Sc2Pd2Ge (C2/c) by HSE06 (remark: doubtful: it includes the strain energy of another functional's geometry) -> formation energy per atom -1.04 eV atom⁻¹
Cd2SeTe (Pmn21, No. 31), (100) surface plane, 6.7 Å thin film by r²SCAN -> average nearest-neighbour interatomic distance 2.660 Å, extent of the slab's atomic coordinates along the surface normal 5.040 Å, separation of the closest pair of atoms 2.595 Å
LaIrSb (P-62m, No. 189), (10-10) surface plane, 12.9 Å thin film by PBEsol -> E_surf 1.00 J m⁻²
Au3Cu2Ge (P4/mmm, No. 123), As_Ge defect, sublattice concentration 1/4 by AM05 (remark: doubtful) -> electronic density of states near the Fermi level (within about 0.4 eV) 0.341 states/eV per atom